Computed values

PBEsol run on RbCsAg3AuP2 (space group Cm, #8) finished: electron effective mass m* = 0.19 m₀
r2SCAN run on Ba4SiGeTe8 (space group Pm, #6) (remark: doubtful) finished: electron effective mass m* = 0.68 m₀
LDA run on MgHgTeSe (space group Cm, #8) finished: electron effective mass m* = 0.08 m₀
HSE06 run on NaInRuH6 (space group P312) finished: electron effective mass m* = 0.64 m₀
HLE17 run on Mg3HgO4 (space group C2/m) finished: electron effective mass m* = 0.32 m₀
HISS run on InAl3SbAs3 (space group Pm, #6) finished: electron effective mass m* = 0.13 m₀
TASK run on La2OS2 (space group P4/nmm, #129) finished: electron effective mass m* = 0.51 m₀
r2SCAN+D3(BJ) run on HfZrTiSeS5 (space group Cm, #8) (remark: doubtful) finished: electron effective mass m* = 0.80 m₀